Simulation summary

Ba3(CO3)Cl4 (No. 62) / r²SCAN shifted to the HSE06 gap / energy at which direct absorption first reaches 1 per micrometre 7.16 eV / theoretical onset–gap separation (E_onset − E_gap) 0.65 eV / energy at which direct absorption first reaches 10 per micrometre 7.56 eV / 589 nm absorption coefficient due to k-conserving transitions 0.00 per μm / limiting efficiency of a 0.5-micrometre-thick solar cell based on the direct absorption spectrum 0.0 %
CaPbMo2O8 (No. 164) / r²SCAN shifted to the HSE06 gap / energy at which direct absorption first reaches 1 per micrometre 4.74 eV / theoretical onset–gap separation (E_onset − E_gap) 0.01 eV / energy at which direct absorption first reaches 10 per micrometre 5.12 eV / 589 nm absorption coefficient due to k-conserving transitions 0.00 per μm / limiting efficiency of a 0.5-micrometre-thick solar cell based on the direct absorption spectrum 0.0 %